Simulation summary

At the r2SCAN level, RaGa2SiS6 [P1, no. 1] shows a theoretical least direct gap of 3.52 eV and a theoretical band gap with spin-orbit coupling of 3.39 eV.
According to HSE06, Hg3HfSe2Cl6 [P2_1/c, no. 14] has a theoretical least direct gap of 4.01 eV, a theoretical band gap with spin-orbit coupling of 3.98 eV and a theoretical least direct gap with spin-orbit coupling of 4.02 eV.
According to GW (G₀W₀@r2SCAN), Ba3IrO6 [C2/m, no. 12] has a theoretical least direct gap of 1.87 eV, a quasiparticle weight at valence top of 0.70 and a quasiparticle weight at conduction bottom of 0.72.
According to r2SCAN+rVV10, C26H10N4S4 [P-1, no. 2] has a theoretical least direct gap of 0.55 eV.
According to r2SCAN+rVV10, KNa2Sn2Br7 [Imm2] has a theoretical least direct gap of 1.22 eV and a theoretical band gap with spin-orbit coupling of 1.03 eV.
According to HSE06, MgZn2WO6 [R3, no. 146] has a theoretical least direct gap of 4.51 eV, a theoretical band gap with spin-orbit coupling of 4.13 eV and a theoretical least direct gap with spin-orbit coupling of 4.43 eV.
At the r2SCAN level, ZnBeSe2 [Pmc2_1, no. 26] shows a theoretical least direct gap of 2.98 eV.
At the HSE06 level, C5H6BrClN4 [C2/c, no. 15] shows a theoretical least direct gap of 4.32 eV and a theoretical band gap with spin-orbit coupling of 4.32 eV.